{"compound": "Ti₄Nb₂Mo(001) surface", "space_group": "P-1, No. 2", "system": "t_film = 18.1 Å", "method": "HSE", "theoretical electronic band gap [eV]": 0.00}
{"compound": "AgCu₂Al", "space_group": "P4mm, No. 99", "method": "DFT-LDA", "theoretical electronic band gap [eV]": 0.00}